Q: What does PET-OMat-S (machine-learned potential) give for ordered Cd₀.₅Mg₀.₂₅Zn₀.₂₅Te (No. 82) (superlattice with a 1 + 1 repeat)?
A: The volume is 34.1 Å³/atom.

Q: What does PET-OMat-S+D3(BJ) (machine-learned potential) give for a sheet of ScGaS3 (two layers, parallel, S over Ga)?
A: The binding energy of the two layers is 0.433 J/m².

Q: What does DFT (LDA) give for PbGeSn₂S₂Se₂ (No. 123) (superlattice with a 2 + 2 repeat)?
A: The volume is 23.8 Å³/atom.

Task: estimate the DFT (LDA) result for a sheet of HfSe2 (remark: doubtful: it includes the strain energy of another functional's geometry).
Answer: energy of formation -1.13 eV/atom

Task: estimate the DFT (LDA) result for a nanosheet of BiSbSTe₂ (parallel bilayer, Te-on-Sb stacking) (remark: doubtful).
Answer: ionization energy 6.23 eV

Q: What does DFT-PBE give for ZrMoN₂ (No. 187)?
A: The volume is 11.2 Å³/atom.

Task: estimate the DFT (LDA) result for ordered Sn₀.₅Ge₀.₅Se₂ (No. 164) (superlattice with a 2 + 2 repeat).
Answer: density of states within about 0.4 eV of the Fermi level 0.269 states/eV per atom

Task: estimate the rev-vdW-DF2 result for a nanosheet of WTe₂.
Answer: energy of formation 0.02 eV/atom

Task: estimate the DFT-PBE result for Pb₄MnFeSe₄Te₂ (No. 156) (superlattice with a 1 + 1 repeat).
Answer: net moment 0.73 μB/atom

Q: What does DFT-PBE give for CoCuAs₂P₂ (No. 1) (superlattice with a 4 + 4 repeat)?
A: The density of states within about 0.4 eV of the Fermi level is 0.289 states/eV per atom.

Q: What does revPBE+D3 give for a nanosheet of SnS₂ (bilayer, 180° twist, S on top of S)?
A: The electron affinity is 5.19 eV.

Q: What does DFT (LDA) give for NaCuIn₂I₈ (No. 156) (superlattice with a 1 + 1 repeat)?
A: The net moment is 0.00 μB/atom.